Computed values

compound	space group	case	theory	unit cell dimension a [Å]	b-axis length [Å]	c [Å]	average distance from the impurity site to the 6 nearest atoms [Å]	change in average atomic volume [%]
C$_4$N$_4$TaZr$_7$	Pm	$\mathrm{Mo_{Zr}}$ defect (site 3 of 7), 1 out of 21	r2SCAN	7.756	3.204	7.868	2.261	-0.756